First-principles data

the study of adsorption in HSE06 (starting from r2SCAN's structures) gives the (001) Zn3Cu2SiS6 surface (No. 5) (slab: large) a CO adsorption energy (HSE06) of -0.63 eV.